Computed values

compound & system & method & remark & energy of mixing from SnO and GeO as such sheets [meV/atom] \\
\hline
SnGe3O4 & sheet & BLYP & doubtful: it includes the strain energy of another functional's geometry & 2.085 \\